{"compound": "orthorhombic PdCuS₂", "space_group": "Pmna", "method": "MS-PBEl", "E_f [eV/atom]": -0.20}
{"compound": "YScIn2N4", "space_group": "C2/m", "method": "r2SCAN+rVV10", "E_f [eV/atom]": -1.06}
{"compound": "trigonal CaLaPd₂Sb₂", "space_group": "P3̄m1", "method": "GGA-PBEsol", "E_f [eV/atom]": -1.01}
{"compound": "tetragonal CaLaPd", "space_group": "I4mm", "method": "rSCAN", "E_f [eV/atom]": -0.49}
{"compound": "orthorhombic LaZnGa", "space_group": "Imm2", "method": "r²SCAN", "E_f [eV/atom]": -0.61}
{"compound": "monoclinic Zr₄Fe₂Pt₂Bi₃Sb", "space_group": "C2", "method": "PET-OMat-S (machine-learned potential)", "E_f [eV/atom]": -0.56}
{"compound": "monoclinic HfSnPtSe₆", "space_group": "Cm", "method": "r2SCAN+D3(BJ)", "E_f [eV/atom]": -0.78}
{"compound": "rhombohedral Al₆WO₁₂", "space_group": "R3̄", "method": "r2SCAN+D3(BJ)", "E_f [eV/atom]": -3.00}